Calculations on MoRh₂Cu (Pmmn) with r²SCAN (remark: metallic, and in good metals electrons carry most of the heat) yield a bulk modulus divided by modulus of rigidity of 2.81, a compressional wave velocity of 5.86 km s⁻¹, a S-wave velocity V_S of 2.88 km s⁻¹, a mean acoustic wave velocity of 3.23 km s⁻¹, a Debye temperature of 404 K and a κ_min of 1.1 W/(m·K).